crystal; case; functional; remark; result
bare W(110); "reaction HfCp(OMe)3 → Hf(C5H5)(OMe)2* + OMe* (HfCp(OMe)3 = (cyclopentadienyl)trimethoxohafnium) at a full inhibitor layer of acetic acid (bound by AcOH → C2H3O2* + ½ H2; 7.4 per nm²), less one molecule per cell,, 1.48 nm² cell, gas at 10 Pa"; transition-state theory on rev-vdW-DF2//r2SCAN+rVV10; "not checked against measurements; from a constrained structure, not a true saddle; the inhibitors move aside, over an unknown barrier; with estimated vibrations"; common logarithm of the forward reaction rate coefficient (per second, from the adsorbed state) at 250 °C -28.4
monoclinic HfO2(-111) chlorinated to 2.3 Cl/nm² at terminal sites and 6.9 Cl/nm² at bridging sites; reaction Cl* + Hf(MeCp)2Me(OMe) → OMe* + Hf(MeCp)2MeCl (Hf(MeCp)2Me(OMe) = methoxo(methyl)bis(methylcyclopentadienyl)hafnium), surface cell area 1.31 nm², p = 10 Pa; transition-state theory on optB88-vdW//r2SCAN+rVV10; "r2SCAN+rVV10 missed its lab check on sticking probabilities; includes the strain of a crowded layer; with estimated vibrations"; common logarithm of the forward reaction rate coefficient (per second, from the adsorbed state) at 250 °C -6.5
a-Ta2O5 (4.7 OH nm⁻²) bearing O-Ru(cymene)(chd·H)* from O-H* + Ru(cymene)(chd) → O-Ru(cymene)(chd·H)*; reaction Ru(cymene)(chd·H)* + H2 → RuH(cymene)(chd·H)* + H* (with that H on an atom that held the fragment), surface cell area 1.27 nm², p = 10 Pa; transition-state theory on HSE06-D3(BJ)//r2SCAN+rVV10; "not checked against measurements; a by-product's leaving isn't counted; a lower path may exist; a product has no bond to the surface, and might desorb; one patch of a glass that a learned potential made; other bonds change too; the product can fall back, so it assumes a further step that takes 1 s; the slab has a lower form; with estimated vibrations"; "log10 of the net rate per site in s⁻¹ at 150 °C, ignoring competing reactions -7.9; log10 of the net rate per site in s⁻¹ at 250 °C, ignoring competing reactions -6.1; log10 of the net rate per site in s⁻¹ at 350 °C, ignoring competing reactions -6.6; log10 of the net rate per site in s⁻¹ at 450 °C, ignoring competing reactions -7.2"
bare Ru(0001) surface; "HfCl4 adsorbed on a full inhibitor layer of 1-hexene (bound by BuCHCH2 → C6H11* + ½ H2; 4.4 per nm²), supercell area of 1.57 nm²"; r2SCAN+rVV10; not checked against measurements; E_ads of the molecule (negative = bound) -0.51 eV
bare Mo(110) surface; "reaction MoCl5 → MoCl4* + Cl* at a full inhibitor layer of (dimethylamino)dimethyl(octyl)silane (bound by SiMe2(nOct)(NMe2) → SiC12H28N* + ½ H2; 2.6 per nm²), supercell area of 1.54 nm²"; optB88-vdW//r2SCAN+rVV10; "not checked against measurements; from a constrained structure, not a true saddle; the adsorbed precursor is ionized, so this holds only at about one per cell"; barrier height measured from the adsorbed state 1.63 eV
amorphous Al2O3 with 7.2 OH/nm²; reaction O-H* + Si(nPr)Cl3 → O-Si(nPr)Cl2* + HCl (Si(nPr)Cl3 = trichloro(propyl)silane), supercell area of 1.11 nm²; rev-vdW-DF2//r2SCAN+rVV10; "r2SCAN+rVV10 missed its lab check on barriers; a lower path may exist; an adduct forms first, over the path's highest saddle; one patch of a glass that a learned potential made; other bonds change too; the slab has a lower form"; transition-state energy (relative to the separated reactants, after an earlier step) -0.57 eV
amorphous MoO3 with 4.1 OH per nm² (a model of molybdenum's native oxide); "H2O adsorbed on a full inhibitor layer of acetic acid (bound by AcOH + OH* → C2H3O2* + H2O; 4.1 per nm²), 1.46 nm² cell"; HSE06-D3(BJ)//r2SCAN+rVV10; "r2SCAN+rVV10 missed its lab check on layers' densities and losses; one patch of a glass that a learned potential made"; E_ads of the molecule (negative = bound) -0.39 eV
SiO2 (amorphous, 4.1 surface F per nm²); bis(cyclopentadienyl)ruthenium adsorbed, supercell area of 1.45 nm²; transition-state theory on r2SCAN+rVV10; "not checked against measurements; one patch of a glass that a learned potential made; the slab has a lower form"; "Arrhenius activation energy for molecular desorption (250 °C) 0.51 eV; log10 of the prefactor of molecular desorption in s⁻¹ at 250 °C 16.1; log10(k_des/s⁻¹) for molecular desorption at 150 °C 10.1; log10(k_des/s⁻¹) for molecular desorption at 250 °C 11.2; log10(k_des/s⁻¹) for molecular desorption at 350 °C 12.0; log10(k_des/s⁻¹) for molecular desorption at 450 °C 12.5"
bare C54-TiSi2(001); "reaction [C2H5O]* + MoO2Cl2 → Cl* + [C2H5O]MoO2Cl at a full inhibitor layer of ethanol (bound by EtOH → C2H5O* + H*; 5.1 per nm²), 1.57 nm² cell, gas at 10 Pa"; transition-state theory on r2SCAN+rVV10; "not checked against measurements; from a constrained structure, not a true saddle; other bonds change too; the slab has a lower form; the top may be a constrained point on the way into the layer; with estimated vibrations"; "log10 of the net rate per site in s⁻¹ at 250 °C, ignoring competing reactions 0.2; log10 of the net rate per site in s⁻¹ at 400 °C, ignoring competing reactions -0.3; log10 of the net rate per site in s⁻¹ at 550 °C, ignoring competing reactions -0.6"
4H-SiC(0001) slab with every top-layer silicon atom terminated by one hydrogen atom; reaction Si-H* + Hf(MeCp)2Me(OMe) → Si-OMe* + HfH(MeCp)2Me (Hf(MeCp)2Me(OMe) = methoxo(methyl)bis(methylcyclopentadienyl)hafnium), surface cell area 0.98 nm², p = 10 Pa; transition-state theory on HSE06-D3(BJ)//r2SCAN+rVV10; "r2SCAN+rVV10 missed its lab check on sticking probabilities; a lower path may exist; on the hexagonally stacked one of this polytype's two terraces; with estimated vibrations"; "log10 of the net rate per site in s⁻¹ at 150 °C, ignoring competing reactions -25.8; log10 of the net rate per site in s⁻¹ at 250 °C, ignoring competing reactions -21.9; log10 of the net rate per site in s⁻¹ at 350 °C, ignoring competing reactions -19.2; log10 of the net rate per site in s⁻¹ at 450 °C, ignoring competing reactions -17.3"
bare cubic TaN(100), distorted; "MoO2Cl2 adsorbed on a full inhibitor layer of pyridine (bound by pyridine → C5H4N* + ½ H2; 5.2 per nm²), less one molecule per cell,, surface cell area 1.54 nm², p = 10 Pa"; transition-state theory on r2SCAN+rVV10; "not checked against measurements; the ideal slab's distortion is peculiar to this cell; with estimated vibrations"; log10(θ) at adsorption-desorption equilibrium for the intact molecule, 400 °C, reactions ignored 0.0
bare Cu(100); "reaction HfCp(NMe2)3 → C11H22HfN3* + H* (by C-H scission; HfCp(NMe2)3 = (cyclopentadienyl)tris(dimethylamido)hafnium), 1.01 nm² cell"; rev-vdW-DF2//r2SCAN+rVV10; "r2SCAN+rVV10 missed its lab check on barriers; crowded by its periodic images"; energy of the transition state with respect to the separated reactants 0.01 eV
disordered RuO2 layer on Ru(0001), with 3.8 OH per nm² (a model of ruthenium's native oxide); full inhibitor layer of butylphosphonic acid (bound by BuPO3H2 + OH* → PC4H10O3* + H2O), 1.57 nm² cell, 3.8 molecules per nm²; RPBE//r2SCAN+rVV10; "r2SCAN+rVV10 missed its lab check on layers' densities and losses; its electronic state is in doubt; one patch of a glass that a learned potential made; sensitive to the site"; mean energy of reaction per molecule 0.22 eV
bare TiN(100); "reaction MoCl5 → MoCl4* + Cl* at a full inhibitor layer of pentanenitrile (bound by BuCN → C5H8N* + ½ H2; 2.8 per nm²), less one molecule per cell,, 1.78 nm² cell, gas at 10 Pa"; transition-state theory on optB88-vdW//r2SCAN+rVV10; "not checked against measurements; an unconfirmed saddle; its electronic state is in doubt; the product can fall back, so it assumes a further step that takes 1 s; with estimated vibrations"; "log10 of the net rate per site in s⁻¹ at 250 °C, ignoring competing reactions 1.8; log10 of the net rate per site in s⁻¹ at 400 °C, ignoring competing reactions 1.5; log10 of the net rate per site in s⁻¹ at 550 °C, ignoring competing reactions 1.3"
(0001) surface of cobalt with all fcc hollow sites occupied by hydrogen atoms; "reaction Ru(EtCp)2 → C14H17Ru* + H* (by C-H scission; Ru(EtCp)2 = bis(ethylcyclopentadienyl)ruthenium), supercell area of 0.84 nm²"; optB88-vdW//r2SCAN+rVV10; "r2SCAN+rVV10 missed its lab check on barriers; crowded by its periodic images"; "barrier height measured from the adsorbed state 2.15 eV; energy of the transition state with respect to the separated reactants 0.96 eV"
wurtzite CoO(0001) with 5.7 bridging OH per nm² (a model of native cobalt oxide); reaction O-H* + Mo(cht)(CO)3 → O-Mo(CO)3(cht·H)* (Mo(cht)(CO)3 = tricarbonyl(cycloheptatriene)molybdenum), supercell area of 1.40 nm²; HSE06-D3(BJ)//r2SCAN+rVV10; not checked against measurements; reaction energy with the products still adsorbed, referenced to the separated reactants -0.07 eV